DFT results

| compound | case | theory | calculated minimum direct band gap [eV] |
|---|---|---|---|
| HgTe | film with its surfaces parallel to the (110) planes, about 12 Å thick, with Se for the outermost Te | DFT (PBEsol) | 0.222 |